First-principles data

| crystal | symmetry | system | theory | remark | top zone-centre optical mode [1/cm] |
|---|---|---|---|---|---|
| L12 TaRh$_3$ | - | +2.4% strain applied along the [001] axis | HISS+SOC | without LO-TO splitting | 255 |
| LiRb2TeF | P4/mmm | - | SevenNet-l3i5 (machine-learned potential) | without LO-TO splitting | 207 |
| rhombohedral BaSrTe$_2$ | R$\bar{3}$m | - | HSE06 | without LO-TO splitting | 133 |
| monoclinic Ge$_3$Si$_6$C | Cm | uniaxial ε_[001] = +3%, ε$_⊥$ = 0 | MACE-MPA-0 (machine-learned potential) | without LO-TO splitting | 447 |